Task: estimate the r2SCAN, with faces that PET-OMat relaxed and DFT didn't result for rhombohedral AlF6Ga (R-3).
Answer: formation energy of a 5 nm particle, from slabs that a learned potential alone relaxed -3.315 eV per atom

Q: What does r2SCAN, with faces that PET-OMat relaxed and DFT didn't give for SrCeN2 (R-3m)?
A: The formation energy of a 5 nm particle, from slabs that a learned potential alone relaxed is -1.309 eV per atom.

Q: What does r2SCAN, with faces that PET-OMat relaxed and DFT didn't give for tetragonal BaO2Sr (P4/nmm)?
A: The formation energy of a 5 nm particle, from slabs that a learned potential alone relaxed is -2.785 eV per atom.

Task: estimate the r2SCAN, with faces that PET-OMat relaxed and DFT didn't result for ZrSiS (P4/nmm).
Answer: formation energy of a 5 nm particle, from slabs that a learned potential alone relaxed -1.242 eV per atom